DFT results

non-crystalline InGaZnO₄, O atom (bonded to 1 In and 2 Ga; 3.95 Å from the defect) at an O vacancy (charge +2; the missing O was bonded to 2 In, 1 Ga and 1 Zn; nearest metals Ga at 2.2 Å, Zn at 2.4 Å, In at 2.4 Å, In at 3.0 Å and Zn at 3.4 Å); DFT-r2SCAN (remark: not checked against measurements; a learned potential made the glass; without the cell's charged background, about 0.2 eV higher per unit of positive charge; with the core hole its sign may differ); initial-state O 1s binding-energy shift (relative to its element's mean in the defect-free film) -0.09 eV; initial-state O 1s binding-energy shift (relative to the same atom without the defect) -0.02 eV